First-principles data

At the MACE-MPA-0 (machine-learned potential) level, CaH2PbO2Br2 (Cm) shows a Hill-averaged shear modulus G_H of 7.74 GPa, a Hill-averaged Young's modulus of 21.13 GPa, a ν (Hill average) of 0.365, a polycrystalline longitudinal sound velocity of 2.761 km s⁻¹, a shear sound speed (polycrystalline) of 1.273 km s⁻¹ and a Debye temperature from elastic constants of 159.6 K.
At the PET-OMAD-S (machine-learned potential) level, KNaCd₂Sb₂ (P3̄m1) shows a Hill-averaged shear modulus G_H of 13.05 GPa, a Hill-averaged Young's modulus of 32.96 GPa, a C11 of 61.81 GPa, a C12 of 21.84 GPa, a C13 of 13.47 GPa and a C33 of 20.95 GPa.